amorphous InGaZnO4 with a surface OH concentration of 6.9 per nm², reaction O-ZrCl3* + H2O → O-ZrCl2(OH)* + HCl (co-reactant's ligand exchange; following O-H* + ZrCl4 → O-ZrCl3* + HCl; the grafted Zr is bonded to one O and one OH of the surface), 1.16 nm² slab cell by RPBE//r2SCAN+rVV10 (remark: not checked against measurements; one patch of a glass that a learned potential made; the reference surface relaxed to a lower form) -> adsorption energy before reaction (negative if bound) -0.60 eV, reaction energy (from the separated reactants to the separated products, at the best site found) 0.09 eV
C interstitial at the 48.9° asymmetric Σ51 (1 -4 0)/(-10 -2 7) grain boundary in bcc Mo, site no. 64 of 123 in order of increasing energy from a machine-learning potential, 0.81 solutes per nm² by PBEsol + Landauer transport (remark: the same calculation in r2SCAN missed its lab check on pure metals' clean boundaries) -> specific resistance added to the clean boundary's 0.035 fΩ m², specific resistance 1.02 fΩ m², mean electron reflection probability (incident from the (1 -4 0) grain) 57.1 %, mean electron reflection probability (incident from the (-10 -2 7) grain) 54.9 %, Landauer conductance per area 0.5508 ×10¹⁵ S/m²
alpha-quartz SiO2 in P3221, No. 154, Al–As complex (AlSi–AsSi), charge +1, spin 1/2, about C1 symmetry, nucleus: Al with 4 O at 1.68 to 1.81 Å, part of the defect, 1.81 Å from the atom with the most spin by PBEsol on HSE06 geometries (remark: HSE06, which gave the structure, may spread the hole too far; the sign means little, as η is near 1) -> quadrupole coupling eQVzz/h of ²⁷Al -9.82 MHz
AlCl3 adsorbed on hydroxylated monoclinic HfO2(-111), with 2.3 terminal OH, 2.3 bridging OH and 2.3 H2O per nm², coverage 0.76 per nm², intact by r2SCAN+rVV10 (remark: a bond of the surface opens) -> net Bader charge on the adsorbate 0.11 e, vacuum level shift on adsorption 0.83 eV
Si(111), with one Cl on each top Si atom, etch step (*Si)3SiCl + MeOH(g) → (*Si)3Si(OCH3) + HCl(g) (MeOH replacing Cl), 1.15 nm² cell by transition-state theory on HSE06-D3(BJ)//r2SCAN+rVV10 (remark: r2SCAN+rVV10 missed its lab check on barriers) -> log10 of the rate of crossing the barrier in s⁻¹ (from the gas at 1 Torr, per free site, 25 °C) -26.9, log10 of the rate of crossing the barrier in s⁻¹ (from the gas at 1 Torr, per free site, 250 °C) -15.1, log10 of the rate of crossing the barrier in s⁻¹ (from the gas at 1 Torr, per free site, 600 °C) -8.6, log10 of the rate constant of crossing the barrier in s⁻¹ (from the adsorbed state, 25 °C) -19.0, log10 of the rate constant of crossing the barrier in s⁻¹ (from the adsorbed state, 250 °C) -6.3
clean Ru(0001), bis(2,4-dimethylpentadienyl)ruthenium adsorbed on a full inhibitor layer of acetylacetone (enol) (bound by Hacac → C5H7O2* + ½ H2; 2.5 per nm²), lateral cell area: 1.57 nm² by rev-vdW-DF2//r2SCAN+rVV10 (remark: not checked against measurements) -> molecular adsorption energy (negative if bound) -0.72 eV
Cu in Fm-3m, free-standing 0.48 nm diameter [110] nanowire, 4 atoms per repeat by RPBE on rescaled r2SCAN geometries -> density of states at the Fermi level 0.292 states/(eV atom)